DFT results

Within r2SCAN meta-GGA, MgFe5 (space group F-43m) is found to have a net moment of 2.14 μB/atom.
KIn2UBr8 (space group P2/m) was studied in r2SCAN+rVV10, where its net moment equals 0.00 μB/atom.
MnRh4Zn2Sn (space group P4/mmm) was studied in r2SCAN meta-GGA, where its net moment equals 0.00 μB/atom.
Within r2SCAN+U, NiSb(PO4)2 (space group P21/m) is found to have a net moment of 0.00 μB/atom.
HfTaMnFe (space group P4mm) was studied in r2SCAN meta-GGA, where its net moment equals 0.00 μB/atom.
InSnVCl6 (space group P312) was studied in r2SCAN+U+rVV10, where its net moment equals 0.22 μB/atom.
Within r2SCAN meta-GGA, CsNa4Au3F12 (space group Im-3) is found to have a net moment of 0.10 μB/atom.
Within r2SCAN meta-GGA, Cr2Pu3N6 (space group I4/mmm) is found to have a net moment of 0.00 μB/atom.
Na8EuSn6 (space group P21/m) was studied in r2SCAN meta-GGA, where its net moment equals 0.00 μB/atom.
Within r2SCAN meta-GGA, Sr2FeCrAsO3 (space group P4/nmm) is found to have a net moment of 0.00 μB/atom.
Within r2SCAN meta-GGA, BiSc2IrO8 (space group Cmmm) is found to have a net moment of 0.00 μB/atom.
Within r2SCAN+rVV10, EuThAs2 (space group R-3m) is found to have a net moment of 0.00 μB/atom.